Crystal & System & Method & Remark & log10(rate/s⁻¹) per free site from the gas at 1 Torr, 100 °C & log10(rate/s⁻¹) per free site from the gas at 1 Torr, 200 °C & log10(rate/s⁻¹) per free site from the gas at 1 Torr, 300 °C & log10(rate/s⁻¹) per free site from the gas at 1 Torr, 400 °C \\
\hline
hydroxylated (101) surface of α-cristobalite SiO2, 4.9 OH nm⁻², all single silanols & reaction O-Y(MeCp)2* + O3 → O-Y(MeCp)(MeCpO3)* (oxidant's insertion; following O-H* + Y(MeCp)3 → O-Y(MeCp)2* + MeCpH; the grafted Y is bonded to one O and one OH of the surface), 1.63 nm² cell & transition-state theory on HSE06-D3(BJ)//r2SCAN+rVV10 & not checked against measurements; one determinant describes ozone poorly & 2.7 & 2.3 & 2.1 & 1.9 \\